{"formula": "Ca2PbPtO6", "sg": "P21/c", "xc": "r²SCAN", "number of 2p electrons per oxygen atom in filled states": 5.0, "occupied O 2p band center relative to the valence band maximum [eV]": -2.99}
{"formula": "MgNi2In", "sg": "P4/mmm", "xc": "r²SCAN", "volume-specific absorption cross-section σ_abs/V of a small sphere in H₂O (400–700 nm) [μm²/μm³]": 21, "volume-specific absorption cross-section σ_abs/V of a small sphere in H₂O (700–1350 nm) [μm²/μm³]": 7.5}